Relaxed structures from a DFT study of Sc on Si's site next to a vacancy of Si in SiC (P63mc)

They can include metastable forms and reference structures, such as a clean host or a free molecule. Learned potentials proposed many of the starting structures, and made any amorphous part.

A periodic cell (C80ScSi78, charge -3, net moment 2 μB), relaxed in HSE06:
159
Lattice="-6.1558 10.6622 0 7.6948 -2.6655 -10.0772 -12.3116 -5.3311 0" pbc="T T T"
Si -7.692 -2.655 -10.071
Si -3.076 0.001 -10.076
Si 3.088 0.033 -10.075
Si 6.135 0.008 -10.072
Si 3.084 5.308 -10.072
C -6.161 -5.326 -8.18
C -3.082 -5.331 -8.202
C -7.695 -2.662 -8.182
C -4.62 -2.665 -8.185
C -1.541 -2.663 -8.198
C 4.622 -2.663 -8.19
C 1.546 -2.644 -8.184
C -9.228 -0.008 -8.179
C -6.155 -0.001 -8.184
C -3.074 0.002 -8.185
C -0.002 0.001 -8.193
C 3.078 0.012 -8.183
C -10.77 2.665 -8.194
C -7.695 2.661 -8.203
C -4.613 2.663 -8.198
C -1.537 2.666 -8.19
C 1.538 2.664 -8.187
C -6.145 5.336 -8.154
C -3.051 5.325 -8.181
C 0.014 5.328 -8.184
Si -4.61 -6.216 -7.564
Si -3.072 -3.558 -7.565
Si 0.007 -3.576 -7.586
Si -4.614 -0.887 -7.551
Si -1.539 -0.896 -7.56
Si 1.537 -0.887 -7.557
Si 4.614 -0.887 -7.554
Si -9.225 1.78 -7.563
Si -6.154 1.785 -7.565
Si -3.083 1.781 -7.559
Si -0.005 1.773 -7.561
Si -1.533 4.442 -7.554
Si -7.665 4.459 -7.591
Si -4.629 4.459 -7.585
Si -3.081 7.106 -7.572
Si 0.004 7.108 -7.561
Si -6.161 -3.546 -7.531
Si -7.688 -0.894 -7.529
Si 3.08 1.781 -7.538
Si 1.544 4.44 -7.549
C -7.698 -6.22 -5.663
C -9.237 -3.553 -5.658
C -3.076 -3.556 -5.676
C -10.771 -0.892 -5.66
C -4.614 -0.887 -5.663
C -1.543 -0.89 -5.663
C 1.53 -0.889 -5.667
C -12.311 1.776 -5.663
C -9.235 1.777 -5.672
C -6.156 1.781 -5.676
C -3.08 1.776 -5.663
C -0.012 1.772 -5.671
C -10.772 4.441 -5.672
C -7.704 4.436 -5.671
C -4.604 4.439 -5.667
C -1.531 4.44 -5.656
C -6.156 7.116 -5.669
C -3.076 7.109 -5.667
C -6.166 -3.546 -5.636
C -7.691 -0.9 -5.635
Si -6.157 5.329 -5.064
Si -6.151 -5.326 -5.038
Si -4.623 -2.657 -5.008
Si -1.538 -2.671 -5.039
Si -12.306 -0.002 -5.033
Si -9.225 0.002 -5.036
Si -6.151 -0.008 -5.01
Si -3.082 -0.002 -5.031
Si -0.006 -0.004 -5.038
Si 3.065 -0.001 -5.039
Si -10.769 2.668 -5.041
Si -7.694 2.665 -5.04
Si -4.621 2.669 -5.038
Si -1.545 2.662 -5.036
Si 1.529 2.655 -5.038
Si -9.232 5.332 -5.04
Si -3.078 5.33 -5.043
Si -4.623 7.993 -5.046
Si -1.54 7.999 -5.038
Si -7.699 -2.667 -4.9
C -9.272 -5.388 -3.171
C -10.843 -2.673 -3.171
C -4.468 -2.723 -3.186
C -9.243 0.008 -3.169
C -6.133 0.16 -3.187
C -10.775 2.664 -3.155
C -12.307 5.321 -3.17
C -6.161 5.323 -3.16
C -7.671 7.999 -3.15
C -4.618 7.975 -3.155
C -7.845 -2.751 -3.079
C -12.315 0.002 -3.144
C -3.069 0.006 -3.144
C -0.007 -0.006 -3.15
C -13.847 2.664 -3.149
C -7.706 2.662 -3.149
C -4.608 2.684 -3.15
C -1.561 2.668 -3.149
C -9.238 5.324 -3.148
C -3.074 5.339 -3.15
Si -7.727 -4.487 -2.551
Si -9.29 -1.785 -2.551
Si -10.774 -4.445 -2.533
Si -12.338 -1.781 -2.515
Si -3.075 -1.773 -2.509
Si -13.849 0.894 -2.516
Si -10.767 0.888 -2.515
Si -7.685 0.856 -2.515
Si -4.613 0.888 -2.507
Si -1.542 0.89 -2.517
Si -15.401 3.533 -2.518
Si -6.162 3.544 -2.528
Si -12.307 3.561 -2.517
Si -9.235 3.554 -2.523
Si -3.087 3.565 -2.518
Si -10.792 6.247 -2.516
Si -7.7 6.221 -2.528
Si -4.626 6.208 -2.524
Si -6.145 8.877 -2.522
C -9.464 -1.649 -0.719
C -13.852 5.958 -0.719
C -10.768 -4.442 -0.635
C -12.366 -1.777 -0.621
C -5.846 -1.601 -0.608
C -13.852 0.893 -0.621
C -10.789 0.922 -0.621
C -7.692 0.885 -0.621
C -1.53 0.897 -0.62
C -4.567 0.965 -0.62
C -15.409 3.505 -0.622
C -12.288 3.526 -0.622
C -9.232 3.556 -0.624
C -6.162 3.553 -0.626
C -3.082 3.581 -0.621
C -10.77 6.224 -0.621
C -7.689 6.219 -0.626
C -4.626 6.203 -0.624
C -9.141 8.891 -0.621
C -6.124 8.882 -0.623
Sc -7.614 -2.619 -0.4
Si -12.299 -5.327 -0.009
Si -10.799 -2.644 -0.022
Si -12.314 0.001 -0.001
Si -9.262 0.008 -0.02
Si -6.09 0.045 -0.018
Si -3.069 0.004 -0.006
Si -13.845 2.667 -0.001
Si -7.698 2.655 -0.008
Si -15.381 5.297 -0.022
Si -12.315 5.304 -0.02
Si -9.239 5.336 -0.008
Si -6.162 5.322 -0.001
Si -10.698 8.03 -0.017
Si -7.654 7.997 -0.001

A periodic cell (C80ScSi78, charge -2, net moment 3 μB), relaxed in HSE06:
159
Lattice="-6.1558 10.6622 0 7.6948 -2.6655 -10.0772 -12.3116 -5.3311 0" pbc="T T T"
Si -6.155 -5.308 -10.074
Si -9.21 -0.002 -10.076
Si -6.159 -0.022 -10.074
Si 4.611 2.658 -10.076
C -6.158 -5.323 -8.183
C -3.087 -5.334 -8.188
C -7.695 -2.667 -8.185
C -4.617 -2.664 -8.188
C -1.538 -2.665 -8.191
C 1.539 -2.652 -8.187
C 4.621 -2.661 -8.191
C -9.228 -0.004 -8.186
C -6.157 -0.007 -8.185
C -3.078 0 -8.187
C 0.003 0.006 -8.185
C 3.076 0.002 -8.191
C -10.772 2.665 -8.189
C -7.698 2.66 -8.193
C -4.619 2.661 -8.196
C -1.538 2.666 -8.193
C 1.537 2.668 -8.192
C -6.17 5.323 -8.191
C 0.006 5.333 -8.192
C -3.081 5.334 -8.08
Si -4.621 -6.22 -7.557
Si -3.076 -3.555 -7.559
Si 0.009 -3.56 -7.573
Si -1.536 -0.888 -7.561
Si 1.538 -0.889 -7.555
Si 4.613 -0.89 -7.56
Si -9.233 1.775 -7.558
Si -6.153 1.778 -7.562
Si -3.079 1.784 -7.565
Si -0.005 1.781 -7.558
Si 3.074 1.776 -7.559
Si -7.695 4.439 -7.562
Si 1.538 4.445 -7.558
Si -4.61 4.45 -7.563
Si -1.553 4.454 -7.561
Si -3.081 7.098 -7.561
Si -0.003 7.107 -7.562
Si -6.153 -3.549 -7.545
Si -7.693 -0.891 -7.548
Si -4.615 -0.89 -7.549
C -7.698 -6.218 -5.668
C -9.237 -3.555 -5.672
C -3.073 -3.557 -5.669
C -6.15 -3.549 -5.651
C -10.768 -0.889 -5.661
C -7.694 -0.89 -5.661
C -4.613 -0.893 -5.655
C -1.536 -0.888 -5.667
C 1.539 -0.885 -5.658
C -12.311 1.777 -5.662
C -9.234 1.774 -5.662
C -6.156 1.774 -5.675
C -3.077 1.783 -5.67
C 0 1.778 -5.662
C -10.775 4.441 -5.664
C -7.695 4.435 -5.67
C -4.628 4.433 -5.655
C -1.524 4.438 -5.653
C -6.147 7.103 -5.674
C -3.075 7.123 -5.654
Si -1.527 -2.672 -5.05
Si -3.078 5.331 -5.059
Si -9.234 -5.328 -5.034
Si -6.162 -5.331 -5.041
Si -10.771 -2.667 -5.035
Si -7.688 -2.66 -5.02
Si -4.615 -2.663 -4.997
Si -12.309 -0.002 -5.036
Si -9.229 -0.003 -5.03
Si -6.155 -0.011 -5.023
Si -3.077 0.008 -5.044
Si 0 0.001 -5.037
Si -10.772 2.665 -5.036
Si -7.69 2.66 -5.037
Si -4.622 2.662 -5.036
Si -1.538 2.669 -5.038
Si -9.227 5.327 -5.046
Si -6.156 5.325 -5.042
Si -4.612 7.997 -5.04
Si -1.54 7.999 -5.038
C -7.831 -2.739 -3.193
C -3.066 0.02 -3.171
C -6.156 0.143 -3.195
C -13.846 2.66 -3.15
C -7.697 2.664 -3.152
C -12.324 5.315 -3.169
C -9.212 5.307 -3.172
C -6.153 5.327 -3.151
C -3.076 5.332 -3.157
C -7.652 7.991 -3.174
C -4.606 7.991 -3.151
C -9.235 -5.344 -3.146
C -4.444 -2.76 -3.146
C -10.789 -2.662 -3.149
C -12.31 0.004 -3.146
C -9.239 0.002 -3.144
C 0.003 0.001 -3.147
C -10.772 2.665 -3.147
C -4.608 2.668 -3.146
C -1.541 2.671 -3.15
Si -10.768 -4.439 -2.52
Si -7.683 -4.435 -2.512
Si -12.319 -1.773 -2.518
Si -9.231 -1.773 -2.508
Si -3.011 -1.742 -2.528
Si -13.853 0.886 -2.521
Si -10.771 0.89 -2.515
Si -7.69 0.874 -2.508
Si -4.616 0.87 -2.514
Si -1.536 0.898 -2.515
Si -15.383 3.548 -2.519
Si -12.314 3.549 -2.514
Si -9.224 3.547 -2.516
Si -6.155 3.546 -2.523
Si -3.08 3.557 -2.522
Si -10.772 6.155 -2.526
Si -7.694 6.22 -2.528
Si -4.615 6.215 -2.524
Si -6.136 8.883 -2.516
C -2.848 -1.642 -0.71
C -10.781 5.97 -0.709
C -10.771 -4.441 -0.625
C -12.326 -1.761 -0.623
C -9.301 -1.776 -0.622
C -6.386 -1.652 -0.606
C -13.861 0.874 -0.624
C -10.778 0.891 -0.621
C -7.721 0.93 -0.622
C -4.612 0.89 -0.622
C -1.512 0.938 -0.62
C -15.375 3.546 -0.623
C -12.336 3.509 -0.621
C -9.216 3.53 -0.621
C -6.155 3.557 -0.625
C -3.085 3.556 -0.624
C -13.855 6.211 -0.623
C -7.697 6.225 -0.631
C -4.615 6.217 -0.625
C -6.1 8.884 -0.622
Sc -10.793 8.017 -0.208
Si -12.306 -5.328 -0.005
Si -10.801 -2.663 -0.001
Si -7.748 -2.648 -0.026
Si -12.313 0.006 0
Si -9.236 0 -0.005
Si -6.196 0.025 -0.024
Si -3.042 0.026 -0.013
Si -10.771 2.665 -0.003
Si -7.697 2.67 0
Si -4.62 2.66 -0.006
Si -15.385 5.329 -0.006
Si -12.317 5.292 -0.014
Si -9.24 5.302 -0.015
Si -6.161 5.334 -0.007
Si -7.657 8.02 -0.015

A periodic cell (C80ScSi78, net moment 1 μB), relaxed in HSE06:
159
Lattice="-6.1558 10.6622 0 7.6948 -2.6655 -10.0772 -12.3116 -5.3311 0" pbc="T T T"
Si 1.601 -2.672 -10.068
Si 0.013 -0.008 -10.071
Si 3.069 0.009 -10.073
Si 6.08 -0.026 -10.065
Si -3.214 -5.194 -10.026
C -6.176 -5.334 -8.174
C -3.098 -5.317 -8.167
C -7.701 -2.666 -8.189
C -4.629 -2.681 -8.19
C 1.55 -2.668 -8.179
C 4.617 -2.669 -8.187
C -3.059 -0.052 -8.203
C -9.231 0.003 -8.191
C -6.15 -0.007 -8.193
C 0.007 -0.008 -8.185
C 3.073 0.004 -8.179
C -4.607 2.643 -8.199
C -1.536 2.648 -8.196
C -10.772 2.677 -8.197
C -7.692 2.673 -8.193
C 1.54 2.664 -8.188
C -3.078 5.322 -8.192
C 0.002 5.329 -8.194
C -6.163 5.332 -8.113
C -1.527 -2.689 -7.949
Si -7.691 -0.891 -7.565
Si -4.615 -0.905 -7.564
Si -9.229 1.791 -7.578
Si -6.152 1.777 -7.57
Si -3.077 1.753 -7.579
Si 0.004 1.772 -7.559
Si -4.632 4.436 -7.579
Si -1.545 4.433 -7.571
Si 1.538 4.444 -7.57
Si -7.686 4.453 -7.551
Si -3.074 7.096 -7.556
Si 0.001 7.108 -7.566
Si -4.633 -6.22 -7.545
Si -6.176 -3.554 -7.54
Si -3.098 -3.558 -7.525
Si 0.032 -3.585 -7.525
Si -1.521 -0.89 -7.536
Si 1.542 -0.896 -7.549
Si 4.604 -0.895 -7.546
Si 3.076 1.781 -7.548
C -7.704 -6.217 -5.654
C -10.775 -0.877 -5.68
C -7.692 -0.885 -5.671
C -4.612 -0.895 -5.672
C 1.539 -0.885 -5.655
C -12.315 1.78 -5.671
C -9.236 1.803 -5.698
C -6.158 1.78 -5.679
C -3.082 1.761 -5.68
C 0 1.781 -5.662
C -10.784 4.446 -5.654
C -4.612 4.432 -5.668
C -1.546 4.435 -5.678
C -7.708 4.45 -5.657
C -3.077 7.105 -5.66
C -3.091 -3.556 -5.631
C -9.24 -3.541 -5.643
C -6.18 -3.543 -5.629
C -1.531 -0.88 -5.637
C -6.141 7.114 -5.624
Si -9.229 0.033 -5.109
Si -6.147 0.005 -5.06
Si -7.695 2.678 -5.059
Si -4.617 2.663 -5.052
Si -1.552 2.66 -5.054
Si -0.014 5.33 -5.065
Si -6.166 -5.33 -5.027
Si -4.624 -2.664 -5.024
Si -1.534 -2.665 -5.028
Si -7.721 -2.641 -4.995
Si -3.079 -0.004 -5.036
Si 0.008 0.008 -5.025
Si 3.071 0.006 -5.031
Si -10.776 2.665 -5.047
Si 1.529 2.686 -5.048
Si -9.24 5.327 -5.024
Si -6.151 5.327 -5.045
Si -3.084 5.325 -5.046
Si -4.609 8.001 -5.025
Si -1.543 7.998 -5.038
C -9.223 0.086 -3.257
C -9.242 -5.316 -3.15
C -12.336 -0.003 -3.183
C -6.142 0.009 -3.185
C -7.689 2.682 -3.176
C -4.623 2.665 -3.159
C -1.567 2.661 -3.165
C -6.153 5.333 -3.151
C -3.083 5.333 -3.153
C -4.62 -2.669 -3.147
C -10.8 -2.62 -3.147
C -3.08 -0.004 -3.147
C 0.011 0.023 -3.134
C -13.854 2.673 -3.15
C -10.776 2.658 -3.148
C -12.313 5.333 -3.146
C -9.235 5.326 -3.138
C -7.69 8.002 -3.139
C -4.611 8.006 -3.14
C -7.747 -2.613 -3.029
Si -9.329 -1.598 -2.571
Si -10.78 0.861 -2.58
Si -7.671 0.91 -2.57
Si -7.699 -4.465 -2.488
Si -10.759 -4.4 -2.514
Si -12.367 -1.771 -2.533
Si -3.077 -1.78 -2.509
Si -6.123 -1.741 -2.501
Si -13.86 0.895 -2.53
Si -4.614 0.894 -2.52
Si -1.547 0.89 -2.519
Si -12.307 3.543 -2.514
Si -9.228 3.541 -2.526
Si -15.39 3.566 -2.511
Si -6.156 3.558 -2.526
Si -3.097 3.556 -2.524
Si -10.774 6.216 -2.512
Si -7.69 6.219 -2.517
Si -4.619 6.225 -2.52
Si -6.147 8.898 -2.514
C -6.025 -1.709 -0.661
C -9.862 -0.952 -0.694
C -10.668 0.454 -0.723
C -7.497 0.961 -0.717
C -13.819 6.083 -0.652
C -10.716 -4.328 -0.618
C -12.453 -1.802 -0.635
C -13.852 0.888 -0.632
C -4.578 0.914 -0.622
C -1.542 0.88 -0.624
C -12.241 3.441 -0.623
C -15.39 3.549 -0.619
C -9.22 3.504 -0.632
C -6.155 3.559 -0.627
C -3.11 3.561 -0.627
C -10.76 6.198 -0.624
C -7.688 6.213 -0.623
C -4.618 6.222 -0.625
C -9.21 8.871 -0.619
C -6.13 8.914 -0.621
Sc -7.939 -2.461 -0.18
Si -12.291 -5.289 -0.001
Si -12.355 -0.054 -0.008
Si -3.068 -0.017 0.001
Si -10.683 2.511 -0.005
Si -16.919 2.667 -0.001
Si -13.838 2.656 -0.004
Si -15.358 5.334 0.001
Si -12.287 5.283 -0.008
Si -9.232 5.307 -0.006
Si -6.153 5.331 -0.001
Si -3.085 5.331 -0.003
Si -10.764 7.986 -0.004
Si -7.678 8.002 -0.004

A periodic cell (C80ScSi78, charge -1, net moment 2 μB), relaxed in HSE06:
159
Lattice="-6.1558 10.6622 0 7.6948 -2.6655 -10.0772 -12.3116 -5.3311 0" pbc="T T T"
Si -3.177 -5.169 -10.072
Si 1.6 -2.657 -10.076
Si 0.013 -0.007 -10.074
Si 3.069 0.013 -10.075
Si 6.086 -0.019 -10.069
C -6.176 -5.332 -8.176
C -3.096 -5.315 -8.187
C -7.701 -2.665 -8.191
C -4.629 -2.68 -8.195
C 1.551 -2.664 -8.18
C 4.618 -2.668 -8.188
C -9.231 0.004 -8.192
C -6.15 -0.006 -8.193
C -3.058 -0.046 -8.2
C 0.007 -0.005 -8.185
C 3.074 0.005 -8.18
C -4.609 2.647 -8.199
C -10.771 2.678 -8.2
C -7.693 2.675 -8.195
C -1.538 2.651 -8.198
C 1.54 2.666 -8.189
C -3.078 5.324 -8.193
C 0.002 5.33 -8.195
C -6.161 5.337 -8.093
C -1.525 -2.68 -7.949
Si -4.625 -6.214 -7.556
Si -7.691 -0.89 -7.564
Si -4.612 -0.905 -7.567
Si 1.541 -0.894 -7.551
Si -9.228 1.792 -7.578
Si -6.154 1.779 -7.572
Si -3.079 1.752 -7.582
Si 0.001 1.773 -7.562
Si -4.634 4.439 -7.577
Si -1.546 4.435 -7.572
Si 1.539 4.445 -7.569
Si -7.69 4.46 -7.557
Si -3.076 7.099 -7.558
Si 0.002 7.11 -7.567
Si -6.172 -3.552 -7.543
Si -3.09 -3.557 -7.539
Si 0.026 -3.576 -7.522
Si -1.522 -0.89 -7.537
Si 4.606 -0.893 -7.549
Si 3.077 1.782 -7.549
C -7.704 -6.218 -5.656
C -10.776 -0.88 -5.682
C -7.695 -0.886 -5.671
C -4.614 -0.895 -5.673
C 1.538 -0.885 -5.656
C -12.315 1.779 -5.671
C -9.237 1.798 -5.696
C -6.16 1.781 -5.679
C -3.084 1.763 -5.68
C -0.005 1.779 -5.669
C -10.784 4.445 -5.659
C -7.711 4.449 -5.657
C -4.611 4.432 -5.665
C -1.547 4.435 -5.679
C -3.077 7.106 -5.66
C -3.092 -3.558 -5.637
C -9.24 -3.543 -5.648
C -6.182 -3.543 -5.631
C -1.533 -0.878 -5.636
C -6.14 7.116 -5.62
Si -9.232 0.027 -5.095
Si -6.151 0.005 -5.058
Si -7.698 2.676 -5.056
Si -4.619 2.662 -5.05
Si -1.553 2.659 -5.054
Si -0.013 5.328 -5.062
Si -6.165 -5.331 -5.028
Si -4.625 -2.666 -5.028
Si -1.536 -2.665 -5.033
Si -7.724 -2.642 -4.984
Si -3.081 -0.004 -5.036
Si 0.004 0.008 -5.027
Si 3.071 0.006 -5.032
Si -10.776 2.663 -5.044
Si 1.525 2.679 -5.049
Si -9.242 5.327 -5.026
Si -6.153 5.327 -5.047
Si -3.084 5.324 -5.045
Si -4.611 8.001 -5.024
Si -1.543 7.997 -5.038
C -9.243 -5.319 -3.154
C -10.807 -2.636 -3.169
C -12.336 -0.009 -3.184
C -6.147 0.009 -3.185
C -9.23 0.073 -3.246
C -13.854 2.67 -3.15
C -7.693 2.677 -3.175
C -4.626 2.664 -3.158
C -1.57 2.659 -3.166
C -6.155 5.331 -3.151
C -3.084 5.332 -3.153
C -4.622 -2.67 -3.15
C -3.084 -0.004 -3.147
C 0.006 0.017 -3.138
C -10.778 2.652 -3.148
C -12.315 5.33 -3.147
C -9.238 5.324 -3.139
C -7.693 8 -3.14
C -4.611 8.005 -3.14
C -7.753 -2.615 -3.033
Si -10.782 0.849 -2.559
Si -7.681 0.902 -2.555
Si -7.702 -4.458 -2.485
Si -10.763 -4.404 -2.52
Si -12.36 -1.778 -2.532
Si -3.08 -1.781 -2.51
Si -6.132 -1.742 -2.502
Si -9.362 -1.609 -2.518
Si -13.857 0.891 -2.528
Si -4.619 0.893 -2.517
Si -1.548 0.889 -2.52
Si -12.305 3.54 -2.51
Si -9.231 3.537 -2.523
Si -15.388 3.566 -2.51
Si -6.161 3.556 -2.524
Si -3.098 3.555 -2.524
Si -10.777 6.216 -2.513
Si -7.694 6.217 -2.518
Si -4.621 6.224 -2.521
Si -6.15 8.896 -2.515
C -6.009 -1.692 -0.667
C -9.747 -1.051 -0.684
C -10.672 0.498 -0.708
C -7.494 0.973 -0.713
C -13.826 6.089 -0.654
C -10.725 -4.34 -0.625
C -12.454 -1.802 -0.639
C -13.853 0.887 -0.632
C -4.571 0.919 -0.621
C -1.541 0.882 -0.625
C -12.236 3.44 -0.62
C -15.39 3.549 -0.618
C -9.22 3.509 -0.63
C -6.154 3.566 -0.626
C -3.111 3.564 -0.627
C -10.763 6.202 -0.625
C -7.691 6.214 -0.623
C -4.619 6.224 -0.625
C -9.207 8.873 -0.619
C -6.131 8.912 -0.622
Sc -7.935 -2.412 -0.16
Si -12.286 -5.286 -0.008
Si -12.339 -0.053 -0.021
Si -3.066 -0.013 -0.002
Si -10.67 2.475 -0.008
Si -16.918 2.668 -0.003
Si -13.835 2.656 -0.006
Si -15.361 5.341 -0.007
Si -12.296 5.286 -0.012
Si -9.236 5.306 -0.008
Si -6.153 5.334 -0.002
Si -3.083 5.333 -0.005
Si -10.766 7.992 -0.007
Si -7.677 8.003 -0.005

A periodic cell (C80ScSi78, charge -2, net moment 3 μB), relaxed in HSE06:
159
Lattice="-6.1558 10.6622 0 7.6948 -2.6655 -10.0772 -12.3116 -5.3311 0" pbc="T T T"
C -6.171 -5.331 -8.186
C -3.092 -5.333 -8.194
C -7.701 -2.662 -8.19
C -4.625 -2.669 -8.19
C 1.547 -2.665 -8.185
C 4.618 -2.665 -8.187
C -9.236 0.001 -8.191
C -6.155 0.003 -8.191
C -3.076 0 -8.188
C -0.003 0.002 -8.19
C 3.071 0.006 -8.184
C -10.777 2.667 -8.194
C -7.698 2.672 -8.194
C -4.616 2.669 -8.19
C -1.544 2.667 -8.193
C 1.534 2.667 -8.188
C -3.076 5.333 -8.189
C 0.002 5.331 -8.189
C -1.532 -2.67 -8
C -6.155 5.332 -8.007
Si -4.621 -6.215 -7.564
Si -6.162 -3.55 -7.558
Si -3.08 -3.56 -7.572
Si -7.693 -0.886 -7.562
Si -4.613 -0.891 -7.567
Si -1.542 -0.889 -7.564
Si 1.532 -0.892 -7.561
Si 4.609 -0.889 -7.556
Si -9.232 1.785 -7.569
Si -6.158 1.788 -7.568
Si -3.086 1.776 -7.564
Si -0.009 1.775 -7.566
Si 3.075 1.781 -7.554
Si -1.544 4.444 -7.562
Si 1.538 4.445 -7.56
Si -3.079 7.107 -7.556
Si 0 7.11 -7.559
Si 0.009 -3.562 -7.525
Si -4.625 4.447 -7.539
Si -7.695 4.454 -7.541
C -7.702 -6.219 -5.662
C -3.085 -3.562 -5.659
C -9.236 -3.548 -5.661
C -6.165 -3.55 -5.661
C -10.775 -0.886 -5.672
C -7.696 -0.885 -5.669
C -4.616 -0.889 -5.673
C -1.543 -0.876 -5.652
C 1.534 -0.885 -5.664
C -12.314 1.778 -5.664
C -9.238 1.784 -5.68
C -6.159 1.787 -5.673
C -3.084 1.776 -5.665
C -0.012 1.776 -5.677
C -10.781 4.444 -5.67
C -1.54 4.442 -5.666
C -3.076 7.109 -5.656
C -7.716 4.439 -5.642
C -4.599 4.435 -5.638
C -6.143 7.124 -5.62
Si -9.235 0.012 -5.056
Si -6.154 0.009 -5.055
Si 1.524 2.665 -5.054
Si -6.158 -5.329 -5.041
Si -7.699 -2.656 -5.014
Si -4.614 -2.669 -5.046
Si -1.541 -2.662 -5.044
Si -3.082 0.001 -5.038
Si -0.006 0.003 -5.038
Si 3.069 0.003 -5.041
Si -13.851 2.667 -5.033
Si -10.774 2.669 -5.042
Si -7.703 2.67 -5.039
Si -4.619 2.667 -5.033
Si -1.547 2.665 -5.043
Si -9.243 5.33 -5.031
Si -6.156 5.331 -5.048
Si -3.075 5.331 -5.029
Si -0.002 5.329 -5.04
Si -4.614 8.003 -5.025
C -9.246 -5.33 -3.164
C -10.803 -2.67 -3.192
C -4.606 -2.668 -3.169
C -12.316 -0.004 -3.16
C -9.236 0.026 -3.188
C -6.151 0.015 -3.185
C -10.772 2.668 -3.162
C -7.7 2.668 -3.159
C -1.554 2.665 -3.155
C -12.308 5.331 -3.164
C -7.701 -2.648 -3.114
C -3.084 0.001 -3.147
C -0.004 0.003 -3.149
C -13.848 2.67 -3.144
C -4.624 2.667 -3.146
C -9.239 5.332 -3.143
C -6.158 5.33 -3.149
C -3.076 5.337 -3.142
C -7.695 7.999 -3.149
C -4.611 8.001 -3.14
Si -7.7 -4.461 -2.513
Si -10.775 -4.429 -2.523
Si -12.324 -1.778 -2.519
Si -3.076 -1.778 -2.515
Si -9.299 -1.731 -2.531
Si -6.119 -1.746 -2.528
Si -13.845 0.891 -2.509
Si -10.769 0.883 -2.51
Si -7.696 0.884 -2.529
Si -4.623 0.893 -2.512
Si -1.545 0.89 -2.519
Si -9.237 3.55 -2.52
Si -15.388 3.56 -2.509
Si -12.302 3.556 -2.511
Si -6.167 3.553 -2.516
Si -3.088 3.558 -2.517
Si -10.778 6.225 -2.521
Si -7.697 6.221 -2.521
Si -4.621 6.221 -2.517
Si -6.155 8.887 -2.519
C -9.496 -1.68 -0.752
C -5.941 -1.655 -0.71
C -10.9 0.942 -0.681
C -7.527 0.969 -0.694
C -13.855 6.053 -0.686
C -10.781 -4.435 -0.63
C -12.394 -1.783 -0.626
C -13.868 0.89 -0.619
C -4.573 0.932 -0.618
C -1.539 0.89 -0.625
C -15.404 3.533 -0.618
C -12.288 3.541 -0.617
C -9.235 3.555 -0.626
C -6.164 3.567 -0.62
C -3.1 3.57 -0.623
C -10.773 6.226 -0.628
C -7.697 6.221 -0.624
C -4.63 6.217 -0.623
C -9.186 8.884 -0.621
C -6.144 8.886 -0.624
Sc -7.75 -2.546 -0.071
Si -12.308 -5.325 -0.007
Si -10.829 -2.62 -0.018
Si -12.309 -0.01 -0.007
Si -6.106 0.019 -0.01
Si -3.067 0 -0.003
Si -10.756 2.633 -0.001
Si -13.843 2.668 -0.007
Si -7.709 2.658 0
Si -4.624 2.686 0
Si -1.578 2.667 0
Si -15.388 5.322 -0.017
Si -12.321 5.322 -0.013
Si -9.242 5.331 -0.008
Si -6.163 5.332 -0.002
Si -3.086 5.339 -0.003
Si -10.742 8.015 -0.014
Si -7.675 7.998 -0.002
Si -4.616 7.99 -0.003
